First-principles data

* intermetallic La5RhAg4 (space group P4/mmm): r2SCAN ε_2^inter(3 eV) 9.4, ε_2^inter(5 eV) 5.8
* intermetallic Hf2NbIr (space group P4/mmm): r2SCAN ε_2^inter(3 eV) 14, ε_2^inter(5 eV) 14
* CuMn3Ni2O24P6 (space group P1): r²SCAN+U mean Bader charge on copper atoms 1.42 e, mean Bader charge on nickel atoms 1.46 e, mean Bader charge on manganese atoms 2.14 e, mean Bader charge on phosphorus atoms 3.90 e, mean Bader charge on oxygen atoms -1.42 e
* As2O9Pb2V (space group P2_1/c): r²SCAN+U arsenic 4s occupation number per atom 0.5, occupied As 4s band center relative to the valence band maximum -9.51 eV, arsenic 4p occupation number per atom 1.2, occupied As 4p band center relative to the valence band maximum -5.76 eV, oxygen 2p occupation number per atom 4.9, occupied O 2p band center relative to the valence band maximum -3.57 eV
* ScHfNb2C4 (space group R3m): r2SCAN worst-axis resistivity scaling figure of merit ρ_0 × λ 18.4 ×10⁻¹⁶ Ω m²
* Cs2WCl2F4 (space group C2/m): r²SCAN+U+rVV10 formation energy -2.6 eV per atom
* STAS (Al3O14Si2Sr3Ta): r2SCAN nearest-neighbour Si–O distance 1.60 Å, nearest-neighbour Al–O distance 1.76 Å, nearest-neighbour Ta–O distance 1.98 Å, nearest-neighbour Sr–O distance 2.52 Å
* intermetallic La2Cu2Al (space group P4/mbm): r2SCAN D(E_F) 0.68 per eV per atom
* UTcC2 (uranium technetium carbide) (space group Pnma): r2SCAN C44 147 GPa, C55 149 GPa, C66 136 GPa
* TlPdScCl6 (thallium palladium scandium chloride) (space group P312): r²SCAN+rVV10 separation of the two highest valence bands in the VBM spin channel 0.06 eV
* K2TlNpSe4 (potassium thallium neptunium selenide) (space group P2/m): HSE06 calculated VBM–CBM gap 0.0 eV
* Sc2TiRu5Si2 (scandium titanium ruthenium silicide) (space group P4/mbm): r2SCAN V/N 15 A^3/atom
* Li3YI6 (lithium yttrium iodide) (space group C2): r²SCAN+rVV10 bulk/shear modulus ratio 1.59, longitudinal sound velocity v_L 2.62 km/s, transverse speed of sound 1.54 km/s, mean sound velocity v_m 1.70 km/s, Debye temperature 158 K, amorphous limit of the lattice thermal conductivity 0.31 W m-1 K-1
* Y3CoGa3 (space group C2/m): r2SCAN formation energy -0.6 eV per atom
* C8H8Br4 (space group P2_1/c): HSE06 calculated min. direct gap 4.47 eV, calculated fundamental gap including spin–orbit effects 4.40 eV
* intermetallic Y3Rh2In3 (space group P-62m): r2SCAN plasma frequency 3.93 eV, √⟨v_F²⟩ 4.75 ×10⁵ m/s, ρ_0 × λ 16.8 ×10⁻¹⁶ Ω m², smallest principal plasma frequency 3.30 eV, largest principal value of ω_p 4.95 eV, figure of merit ρλ along the optimal transport axis 12.0 ×10⁻¹⁶ Ω m²
* CsYMnBr6 (space group P312): HSE06 calculated VBM–CBM gap 4.8 eV
* Mg3Au4In (space group P4/mmm): r2SCAN average interband dielectric loss factor ε″ over the 800–2500 nm band 42
* intermetallic ScTiRu2 (space group Fm-3m): r2SCAN ε_1 at 633 nm 8.9, imaginary dielectric function ε_2(633 nm) 27
* LiBiBr4 (space group C2/m): r²SCAN shifted to the HSE06 gap + SOC long-wavelength limit of the optical refractive index n_∞ 2.28, ε_inf 5.19, n(589 nm) 2.51, optical anisotropy Δn in the long-wavelength limit 0.134, birefringence (λ = 589 nm) 0.217, direct absorption edge (α = 1 μm⁻¹) 2.47 eV
* intermetallic Ti2Co (space group Fd-3m): r2SCAN ⟨V_Bader⟩(Ti) 12.2 Å³, ⟨V_Bader⟩(Co) 19.4 Å³
* LaP2Rh5Sb (space group P4/mmm): r2SCAN EFG V_zz (La) 6.38 ×10²¹ V/m², η of the EFG at La 0.00, La NQCC (absolute value) 31.8 MHz, maximum lanthanum nuclear quadrupole resonance (NQR) frequency 6.80 MHz, EFG V_zz (Sb) -3.67 ×10²¹ V/m², η of the EFG at Sb 0.00
* Ca3Pt8As (calcium platinum arsenide) (space group R3m): r2SCAN ε_2^inter(0.5 eV) 98, ε_2^inter(0.75 eV) 63, ε_2^inter(1 eV) 41, ε_2^inter(1.25 eV) 24, ε_2^inter(1.5 eV) 21, ε_2^inter(2 eV) 20
* Fe2SbSe3 (space group Pm): r2SCAN plasma frequency 2.22 eV, √⟨v_F²⟩ 2.64 ×10⁵ m/s, ρ_0 × λ 28.1 ×10⁻¹⁶ Ω m², smallest principal plasma frequency 1.53 eV, largest principal value of ω_p 2.74 eV, figure of merit ρλ along the optimal transport axis 17.6 ×10⁻¹⁶ Ω m²